At the HSE06 level, W on Si's site in 4H-SiC (P63mc) (4H polytype, charge -1, spin 3/2, on the hexagonal site of Si, about C3v symmetry) shows a spin population summed over all C atoms of 0.58 electrons, a spin population summed over all Si atoms of 0.76 electrons and a spin population summed over all W atoms of 1.66 electrons.